First-principles data

PBE run on IrCoNi₂Si₈ [P2/m] finished: mean distance from the Ir site to its 8 nearest neighbours = 2.441 Å
PBE run on pyrochlore Sb₂Pb₂O₇, +1% uniaxial strain along [110] finished: density = 7.944 g/cm³, mean distance to the nearest neighbour = 2.132 Å, shortest distance from Pb to its first shell of neighbours = 2.285 Å, longest distance from Pb to its first shell of neighbours = 2.429 Å, mean transverse strain = -0.204 %
PET-OMAD-S (machine-learned potential) run on Na₃HfF₈ [Cmcm], -1.5% biaxial strain in the (010) plane finished: energy relative to the unstrained cell = 1.646 meV/atom, mean in-plane stress, positive in tension = -1.165 GPa
HSE06@PBE run on InGaAl2N4 [Pm], -2.4% biaxial strain in the (010) plane finished: calculated band gap = 3.17 eV